Calculated properties

| Formula | Space group | Theory | Bulk elastic modulus [GPa] |
|---|---|---|---|
| hexagonal Ti2MoB6 | P6/mmm | r²SCAN | 282 |
| monoclinic Sr3PdZn | P21/m | r²SCAN | 22 |